Simulation summary

non-crystalline InGaZnO4 formed by cooling at 270 kelvin per picosecond, O atom (bonded to 1 In, 1 Ga and 2 Zn; 3.79 Å from the defect) at an O vacancy holding two H (charge 0; as two H on metals; the missing O was bonded to 2 In and 2 Zn; nearest metals Zn at 1.8 Å, Zn at 2.0 Å, In at 2.2 Å, Ga at 3.4 Å and Ga at 3.5 Å); HSE06 on r2SCAN geometries (remark: such values missed their lab check; a learned potential made the glass; includes a lasting rearrangement of the glass); ¹⁷O NMR quadrupolar coupling parameter C_Q: 1.13 MHz